First-principles data

| compound | system | functional | remark | bond length O-Si [Å] | bond length O-Sb (to the adsorbate) [Å] |
|---|---|---|---|---|---|
| (101)-oriented α-cristobalite SiO2 with a single-silanol surface concentration of 4.9 × 10¹⁴ cm⁻² | surface O atom (bonded to Si, and to Sb of the adsorbate; 0.3 Å below the adsorbate-free surface's top heavy atom) beside the adsorbed product of the step O-H* + Sb(OEt)3 → O-Sb(OEt)2* + EtOH, coverage 0.61 per nm² | r2SCAN+rVV10 | the product may have lower forms | 1.60 | 1.95 |